Calculated properties

When rutile-phase TiO<sub>2</sub> containing 2 Al in place of Ti and 2 Cl in place of O per 8 formula units (most stable of the configurations tested, unstressed, monoclinic Cm) is calculated with r2SCAN+rVV10 (remark: not checked against measurements), the effective coordination number of Al is 4.8, the largest displacement of Al from its ideal site is 0.36 Å, the largest displacement of O from its ideal site is 0.29 Å and the largest displacement of Cl from its ideal site is 0.09 Å. When Y-doped layered hexagonal Al<sub>0.75</sub>Sc<sub>0.25</sub>N (16.7% of cation sites, layers held flat) (film constrained in plane to the (0001) net of the wurtzite phase, equibiaxial strain +3%, alloy modeled by one Al<sub>28</sub>Sc<sub>12</sub>Y<sub>8</sub>N<sub>48</sub> SQS) is calculated with r2SCAN+rVV10, the effective coordination number of Al is 3.9, the mean bond length of Al is 1.947 Å, the effective coordination number of Y is 4.7, the mean bond length of Y is 2.224 Å, the effective coordination number of Sc is 4.6 and the mean bond length of Sc is 2.109 Å. We ran r2SCAN+rVV10 on rock-salt AlN co-doped with 4.17 at.% Zn and 2.08 at.% Ta (cation basis) (no applied stress, one SQS realization with cell contents Al<sub>45</sub>Zn<sub>2</sub>TaN<sub>48</sub>) and found that its effective coordination number of Al is 5.9, its mean bond length of Al is 2.023 Å, its effective coordination number of Ta is 6.0, its mean bond length of Ta is 2.057 Å, its effective coordination number of Zn is 6.0 and its mean bond length of Zn is 2.126 Å. We ran r2SCAN+rVV10 on Ga-doped layered hexagonal Al<sub>0.75</sub>Sc<sub>0.25</sub>N (8.33% of cation sites, layers held flat) (film constrained in plane to the (0001) net of the wurtzite phase, equibiaxial strain +2%, alloy modeled by one Al<sub>32</sub>Sc<sub>12</sub>Ga<sub>4</sub>N<sub>48</sub> SQS) and found that its effective coordination number of Al is 3.9, its mean bond length of Al is 1.899 Å, its effective coordination number of Ga is 3.7, its mean bond length of Ga is 1.920 Å, its effective coordination number of Sc is 4.6 and its mean bond length of Sc is 2.068 Å. We ran r2SCAN+rVV10 on m-phase Hf<sub>0.5</sub>Zr<sub>0.5</sub>O<sub>2</sub> (P21/c) containing aluminum at 6.25% and tantalum at 6.25% of all cations (no applied stress, one SQS realization with cell contents Hf<sub>14</sub>Zr<sub>14</sub>Al<sub>2</sub>Ta<sub>2</sub>O<sub>64</sub>) and found that its effective coordination number of Al is 5.4, its mean bond length of Al is 1.947 Å, its effective coordination number of Hf is 6.7, its mean bond length of Hf is 2.123 Å, its effective coordination number of Zr is 6.6 and its mean bond length of Zr is 2.129 Å. When Zn/Ti co-doped zinc-blende AlN (25% Zn and 25% Ti, as fractions of cation sites) (no applied stress, one SQS realization with cell contents Al<sub>24</sub>Zn<sub>12</sub>Ti<sub>12</sub>N<sub>48</sub>) is calculated with r2SCAN+rVV10, the effective coordination number of Al is 3.9, the mean bond length of Al is 1.892 Å, the effective coordination number of Ti is 3.9, the mean bond length of Ti is 1.919 Å, the effective coordination number of Zn is 3.9 and the mean bond length of Zn is 2.022 Å. When wurtzite AlN with Ca on 8.33% of the cation sites and Zr on 8.33% of the cation sites ((0001) film at -1% biaxial strain, one quasi-random Al40Ca4Zr4N48 cell) is calculated with r2SCAN+rVV10, the effective coordination number of Al is 3.9, the mean bond length of Al is 1.893 Å, the effective coordination number of Ca is 4.0, the mean bond length of Ca is 2.241 Å, the effective coordination number of Zr is 4.1 and the mean bond length of Zr is 2.062 Å. When wurtzite AlN with Li on 2.08% of the cation sites and Ti on 4.17% of the cation sites (stress-free, one quasi-random Al45Ti2LiN48 cell) is calculated with r2SCAN+rVV10, the effective coordination number of Al is 4.0, the mean bond length of Al is 1.889 Å, the effective coordination number of Ti is 4.0, the mean bond length of Ti is 1.918 Å, the effective coordination number of Li is 4.0 and the mean bond length of Li is 2.027 Å.